With DD-RSH-CAM, we obtain for trigonal MgZn$_{3}$Se$_{3}$Te (P3m1, trigonal) a calculated band gap of 2.06 eV.
With DFT (PBEsol), we obtain for marcasite-type RuAs2 (Pnnm) (+3% uniaxial strain along [001], other dimensions held) an energy relative to the unstrained cell of 11.72 meV/atom and a uniaxial stress, positive in tension of 7.398 GPa.
With TPSS, we obtain for tetragonal In$_{4}$PAs$_{2}$Sb (P$\bar{4}$m2, tetragonal) a volume of 30.0 Å³ per atom.
Calculations on BaSnF6 (No. 148) with M06-2X yield a calculated smallest direct gap of 11.72 eV.
With SCAN+rVV10, we obtain for tetragonal YAgS$_{2}$ (P$\bar{4}$2$_{1}$m, tetragonal) a calculated band gap of 1.60 eV.
With HSE06 hybrid DFT, we obtain for trigonal PbVAsO$_{6}$ (P312, trigonal) a volume of 12.7 Å³ per atom.
Calculations on trigonal ScAlWO$_{6}$ (P$\bar{3}$1c, trigonal) with r2SCAN meta-GGA yield a lowest optical phonon at the zone centre (negative if imaginary) of 37.91 cm⁻¹.
With DFT (PBEsol), we obtain for orthorhombic IrCuAl$_{2}$ (Cmme, orthorhombic) a volume of 13.2 Å³ per atom.
Calculations on ScZn3GaO6 (R3m) with r2SCAN meta-GGA yield an electron effective mass of 0.32 electron masses.
Calculations on Na4CaSb2 (R-3m) with HSE06 hybrid DFT yield an electron effective mass of 0.12 electron masses.
Calculations on tetragonal YPdAlSi$_{2}$ (I$\bar{4}$m2, tetragonal) with r2SCAN+rVV10 yield a volume of 16.9 Å³ per atom.
Calculations on monoclinic V$_{3}$Ru$_{2}$Ir (C2/m, monoclinic) (in the V$_{3}$Co$_{2}$Ir lattice) with HSE06 hybrid DFT yield a calculated band gap of 0.00 eV.